Calculated properties

Within r²SCAN+SOC, AlAsGa$_2$N$_2$ (No. 156) is found to have a volume of 14.3 Å³/atom. NaRbTe (No. 129) was studied in DFT-LDA (remark: doubtful: it includes the strain energy of another functional's geometry), where its formation energy equals -1.08 eV/atom. Within SCAN, NbRuZn$_2$ (No. 123) is found to have a calculated band gap of 0.00 eV. Within rVV10, 1T-HfSe2 (P-3m1) (-3.6% biaxial strain in the (0001) plane, other dimensions held) is found to have an energy relative to the unstrained cell of 30.76 meV/atom and a mean in-plane stress, positive in tension of -5.595 GPa. BrI$_3$N$_4$Th$_4$ (No. 107) was studied in HSE06 hybrid DFT, where its calculated band gap equals 3.87 eV. Within SOGGA, InSnO2 (R-3m) is found to have a volume of 15.6 Å³/atom. PdWP2 (P63/mmc) was studied in GGA-PBEsol, where its density of states within about 0.2 eV of the Fermi level equals 0.240 states/eV per atom, its shear modulus (Hill average) equals 77.07 GPa, its Young's modulus (Hill average) equals 204.9 GPa, its elastic constant C11 equals 264.1 GPa, its elastic constant C12 equals 146.0 GPa and its elastic constant C13 equals 169.6 GPa. Within r2SCAN meta-GGA, Ta2Al (I4/mmm) (remark: without LO-TO splitting) is found to have a highest zone-center phonon of 308 cm-1.